Crystal; Space group; Theory; V/N [Å³/atom]
IrTiCa2O6; P2_1/c, monoclinic; r²SCAN; 11.3
Pb3GeTe4; P4/mmm, tetragonal; r²SCAN+rVV10; 32.4
Zn2PtBa3; Pnma, orthorhombic; r²SCAN; 35.0
Ir4W; R-3m, rhombohedral; r²SCAN; 14.5